{"compound": "amorphous SiO2 with 4.1 OH per nm²", "system": "C atom (in C3H9HfNO; bonded to 2 H, N and C) of the adsorbed product of the step (O)2Hf(NEtMe)2* + H2O → (O)2Hf(NEtMe)(OH)* + HNEtMe (earlier: Hf(NEtMe)4 binds at O-H and loses NEtMe as HNEtMe, then the grafted group loses NEtMe as HNEtMe to another O-H), coverage 0.69 per nm²", "method": "r2SCAN on r2SCAN+rVV10 geometries", "remark": "one small patch, and a learned potential made the glass; the surface is metastable, as it has a lower form; the product may have lower forms", "ground-state partial charge on C from Bader analysis [e]": 0.38, "Bader atomic charge q(C) in the core-hole final state, hole charge counted [e]": -0.75, "extra electrons in the adsorbate's Bader volumes with the core hole relative to the ground state (overestimate of charge transfer)": 0.10}